Computed values

At the r²SCAN level, Th substituting for Ir at the Σ9 (221)[1-10] symmetric tilt grain boundary in fcc Ir (one Th atom per 0.45 nm² of boundary, pulled along its normal at 0 K with the lateral lattice held, 76-site bicrystal 5.4 Å across at its narrowest with boundaries 13 Å apart) (remark: not checked against measurements; a rearranged structure's, as it gave way in part first, so it may depend much on the loading steps; usually a few % past an instability) shows an ideal tensile strength σ_max (peak normal stress) of 21.4 GPa.
According to HSE06 on r²SCAN geometries, beryllium telluride (F-43m) (under [100] uniaxial tensile stress) (remark: the same calculation in r2SCAN missed its lab check; in r2SCAN an instability sets in before the peak) has an ideal strength in tension, estimated at the strain where the r2SCAN stress peaks of 26.8 GPa.
At the RPBE level, trimolybdenum silicide (Pm-3n) (Cr3Si structure, under uniaxial tensile stress along [110]) (remark: the same calculation in r2SCAN missed its lab check; in r2SCAN an instability sets in before the peak) shows an ideal tensile strength (first maximum of the true stress) of 28.8 GPa.
At the r²SCAN level, an ordered alloy with In substituting for 1 of 16 Cu atoms in copper (Fm-3m) (Cu15In (neutral, Im-3m), loaded in tension along [110] with the transverse and shear stresses relaxed) (remark: not checked against measurements; earlier instabilities weren't tested) shows an ideal tensile strength (first maximum of the true stress) of 4.11 GPa, a nominal tensile strain at the stress maximum of 6.2 % and a relative change in theoretical tensile strength σ_th vs. the pure host of -24.3 %.